RbLi₃Br₄ in Pmn2₁, No. 31 | r2SCAN+rVV10 | calculated Eg (direct): 4.89 eV
Li₇Ca₄Bi₅ in I4̄, No. 82 | DFT-HSE06 | calculated Eg (direct): 1.76 eV
Ba₂PdO₃ in Immm, No. 71 | DFT-HSE06 | calculated Eg (direct): 2.13 eV
LiMn₂F₆ in C2/c, No. 15 | DFT-r2SCAN | calculated Eg (direct): 0.52 eV
Rb₂LiAgCl₆ in I4/mmm, No. 139 | HSEsol | calculated Eg (direct): 1.69 eV | volumetric mass density: 3.19 g cm⁻³ | E_compound − E_competing phases: 54 meV atom⁻¹
LaHTe in P-6m2 | DFT-HSE06 | calculated Eg (direct): 2.89 eV
KAg3S2 in P-3m1 | DFT-HSE06 | calculated Eg (direct): 3.06 eV | volumetric mass density: 3.97 g cm⁻³
Mg2Sc3SbO9 in P3 | DFT-r2SCAN | calculated Eg (direct): 4.23 eV
PbHg₂Se₂Cl₂ in I2₁2₁2₁, No. 24 | DFT-PBE | calculated Eg (direct): 1.93 eV
Mn₅O₈ in C2/m, No. 12 | DFT-r2SCAN | calculated Eg (direct): 0.95 eV
La2Hf4O11 in R-3c | r2SCANh | calculated Eg (direct): 4.45 eV | calculated band gap with SOC: 4.36 eV | volumetric mass density: 8.83 g cm⁻³ | E_compound − E_competing phases: 68 meV atom⁻¹
cesium trichlorocuprate(II) in Pbcn, No. 60 | DFT-r2SCAN | calculated Eg (direct): 1.00 eV [experiment: CsCuCl3 (hexagonal, P6122): optical gap 2.2 eV (film, 298 K, direct, UV-Vis Tauc plot)]